Calculated properties

## a-InGaZnO (In:Ga:Zn = 1:3:2), O atom (bonded to 2 Ga and 1 Zn; 3.35 Å from the defect) at an O vacancy holding two H (charge +2; as one H on metal and a hydroxyl; the missing O was bonded to 1 Ga and 3 Zn; nearest metals Ga at 1.7 Å, Zn at 2.1 Å, Zn at 2.2 Å, Zn at 2.7 Å and Ga at 3.0 Å)
LAK on r²SCAN geometries results
remark: such values missed their lab check; a learned potential made the glass; includes a lasting rearrangement of the glass
¹⁷O NMR quadrupolar coupling parameter C_Q: 4.92 MHz

## a-InGaZnO (In:Ga:Zn = 2:1:1), O atom (neighbours In at 2.13 Å (which has 5 O), In at 2.16 Å (5 O), Ga at 2.20 Å (5 O), In at 2.33 Å (5 O); 2.44 Å from the defect) at an O vacancy (charge +2; the missing O was bonded to 4 In; nearest metals In at 2.1 Å, In at 2.5 Å, In at 2.6 Å, In at 2.7 Å and Zn at 3.6 Å)
HSE06 on r²SCAN geometries results
remark: such values missed their lab check; a learned potential made the glass
¹⁷O NMR quadrupolar coupling parameter C_Q: 3.86 MHz
EFG asymmetry parameter η: 0.71

## non-crystalline InGaZnO4 formed by cooling at 270 kelvin per picosecond, O atom (bonded to 1 In, 1 Ga and 1 Zn; 2.78 Å from the defect) at an O vacancy (charge +2; the missing O was bonded to 2 In and 2 Zn; nearest metals In at 2.4 Å, Zn at 2.4 Å, In at 2.4 Å, Zn at 2.5 Å and Zn at 3.2 Å)
LAK on r²SCAN geometries results
remark: such values missed their lab check; a learned potential made the glass
¹⁷O NMR quadrupolar coupling parameter C_Q: 4.90 MHz

## a-InGaZnO (In:Ga:Zn = 1:2:1), O atom (bonded to 3 In and 1 Ga; 3.17 Å from the defect) at interstitial H (charge -1; as H on metal; nearest metals Zn at 1.7 Å, In at 2.0 Å, In at 2.6 Å, Zn at 3.0 Å and Ga at 3.1 Å)
LAK on r²SCAN geometries results
remark: such values missed their lab check; a learned potential made the glass; usually not the lowest form at this charge
¹⁷O NMR quadrupolar coupling parameter C_Q: 2.03 MHz

## amorphous In-Ga-Zn oxide (In:Ga:Zn = 2:3:1), O atom (bonded to 1 In and 2 Ga at 1.87 to 2.17 Å), defect-free, quenched sample 1
DFT-r2SCAN results
remark: such values missed their lab check; a learned potential made the glass
¹⁷O NMR quadrupolar coupling parameter C_Q: 4.21 MHz
EFG asymmetry parameter η: 0.50

## a-InGaZnO (In:Ga:Zn = 3:1:2), O atom (bonded to 2 In and 2 Zn at 1.95 to 2.21 Å), pristine structure from quench run 6
HSE06 on r²SCAN geometries results
remark: such values missed their lab check; a learned potential made the glass
¹⁷O NMR quadrupolar coupling parameter C_Q: 1.67 MHz

## amorphous In-Ga-Zn oxide (In:Ga:Zn = 4:2:3), O atom (bonded to 2 In, 1 Ga and 1 Zn; 3.92 Å from the defect) at interstitial H (charge +1; as a hydroxyl; nearest metals Zn at 2.3 Å, In at 2.6 Å, In at 2.6 Å, Zn at 2.6 Å and In at 3.0 Å)
DFT-r2SCAN results
remark: such values missed their lab check; a learned potential made the glass; the structure isn't a minimum in HSE06; includes a lasting rearrangement of the glass
¹⁷O NMR quadrupolar coupling parameter C_Q: 3.33 MHz
EFG asymmetry parameter η: 0.65

## a-InGaZnO (In:Ga:Zn = 2:1:3), O atom (bonded to 1 In, 1 Ga and 2 Zn; 3.70 Å from the defect) at interstitial H (charge -1; as H on metal; nearest metals Zn at 1.7 Å, In at 2.0 Å, Zn at 3.0 Å, In at 3.0 Å and Zn at 3.5 Å)
DFT-r2SCAN results
remark: such values missed their lab check; a learned potential made the glass; usually not the lowest form at this charge
¹⁷O NMR quadrupolar coupling parameter C_Q: -2.61 MHz
EFG asymmetry parameter η: 0.42

## amorphous In-Zn oxide (In:Zn = 1:1), O atom (neighbours In at 2.14 Å (which has 6 O), In at 2.16 Å (6 O), In at 2.17 Å (6 O); 3.02 Å from the defect) at interstitial H (charge -1; as H on metal; nearest metals Zn at 1.7 Å, In at 1.8 Å, In at 3.1 Å, Zn at 3.1 Å and In at 3.3 Å)
DFT-r2SCAN results
remark: such values missed their lab check; a learned potential made the glass; usually not the lowest form at this charge; includes a lasting rearrangement of the glass
¹⁷O NMR quadrupolar coupling parameter C_Q: 3.57 MHz
EFG asymmetry parameter η: 0.66

## amorphous ternary oxide containing indium and zinc in a mole ratio of 1 to 3, O atom (bonded to 1 In and 3 Zn; 2.82 Å from the defect) at interstitial H (charge -1; as a hydroxyl; nearest metals In at 2.4 Å, Zn at 2.5 Å, Zn at 2.6 Å, Zn at 2.8 Å and Zn at 2.9 Å)
DFT-r2SCAN results
remark: such values missed their lab check; a learned potential made the glass; it may ionize in a larger cell; metals trap two of the electrons, and in HSE06 such forms are almost never as stable as charge +1; includes a lasting rearrangement of the glass
¹⁷O NMR quadrupolar coupling parameter C_Q: 1.28 MHz
EFG asymmetry parameter η: 0.56

## a-InGaZnO (In:Ga:Zn = 5:1:3), O atom (neighbours Ga at 1.84 Å (which has 4 O), In at 2.19 Å (6 O), In at 2.28 Å (6 O), Zn at 2.35 Å (5 O); 2.68 Å from the defect) at an O vacancy (charge +2; the missing O was bonded to 2 In and 1 Zn; nearest metals Zn at 2.2 Å, In at 2.3 Å, In at 2.7 Å, Zn at 3.2 Å and In at 3.3 Å)
DFT-r2SCAN results
remark: such values missed their lab check; a learned potential made the glass
¹⁷O NMR quadrupolar coupling parameter C_Q: 3.31 MHz
EFG asymmetry parameter η: 0.65

## amorphous ternary oxide containing gallium and zinc in a mole ratio of 2 to 1, O atom (bonded to 3 Ga; 3.50 Å from the defect) at interstitial H (charge +1; as a hydroxyl; nearest metals Ga at 2.4 Å, Zn at 2.5 Å, Ga at 2.7 Å, Ga at 2.8 Å and Zn at 2.8 Å)
DFT-r2SCAN results
remark: such values missed their lab check; a learned potential made the glass
¹⁷O NMR quadrupolar coupling parameter C_Q: 5.44 MHz
EFG asymmetry parameter η: 0.60